Calculated properties

compound & symmetry & system & theory & remark & result & experiment \\
\hline
ordered Sc$_{0.5}$Al$_{0.5}$N & P$\bar{4}$m2 & - & PBEsol & - & calculated band gap E$_g$ 2.08 eV & - \\
RhPtAl$_2$ & P4/mmm & - & r2SCAN & - & formation enthalpy -1.07 eV per atom & - \\
KSe$_3$Br & R3m & - & PBE & doubtful & reciprocal of the direction-averaged inverse hole effective mass 2.224 mₑ & - \\
rocksalt yttrium monoantimonide & - & lattice fixed to that of LaSb & PET-OMAD-S (machine-learned potential) & without LO-TO splitting & highest optical phonon frequency at Γ 107 cm⁻¹ & - \\
boron subphosphide & R$\bar{3}$m & (0001) plane strained biaxially by -1.2% & PBEsol & - & lowest zone-centre optic mode frequency (negative when imaginary) 324.1 cm⁻¹; direction-averaged lattice contribution to the thermal conductivity at 300 K 220.1 W/mK; basal-plane (⊥ c) lattice thermal conductivity at T = 300 K 231.1 W/mK; lattice thermal conductivity in the c direction at 300 K 198.3 W/mK; mean κ$_{lat}$ of the monoisotopic crystal at T = 300 K 249.7 W/mK & unstrained B6P (R-3m): thermal conductivity = 0.38 W/(cm K) (polycrystal, 298 K, impure oligocrystalline sample); unstrained B6P (rhombohedral, R-3m): thermal conductivity = 0.38 W/(cm K) \\
CdZnSe2 & P-4m2 & at 4 GPa & PBEsol & - & volume 23.7 A^3/atom & - \\
HfNb$_2$C & P6$_3$/mmc & - & LDA & - & calculated band gap E$_g$ 0.00 eV & - \\
Mo3Al & Immm & - & r2SCAN & - & formation enthalpy -0.11 eV per atom & - \\
Hf3MoAl2N2 & P3m1 & - & PBEsol & - & mass per unit volume 10.03 g/cm^3; ⟨d$_{NN}$⟩ 2.344 Å; unit cell dimension a 3.135 Å; c 13.88 Å; mean bond length between the Hf site and its 3 nearest neighbours 2.209 Å & - \\
HfNbAl$_6$ & Cmmm & - & PET-OMAD-S (machine-learned potential) & - & incompressibility 112 GPa & - \\
Heusler TiNi$_2$Ga & Fm$\bar{3}$m & - & PET-OMAD-S (machine-learned potential) & - & incompressibility 169 GPa & - \\
rock-salt SrSe & Fm-3m & -1.5% biaxial strain in the (001) plane & WC & - & calculated minimum direct energy gap 2.534 eV & unstrained SrSe (NaCl type, Fm-3m): smallest direct gap = 4.47 eV (single crystal, 2 K, direct gap at X point) \\
TiWTaAl & F-43m & - & r2SCAN & - & incompressibility 188 GPa & - \\
lithium niobite (LiNbO$_2$) & - & (0001) plane strained biaxially by +0.75% & HSE06@PBE & - & calculated minimum direct energy gap 2.377 eV & - \\
Na$_8$SO$_3$ & Pm$\bar{3}$m & - & PBEsol & - & static dielectric constant κ 8.4 & - \\
Rh3Ag & P4/mmm & - & r2SCAN & - & volume 14.6 A^3/atom & - \\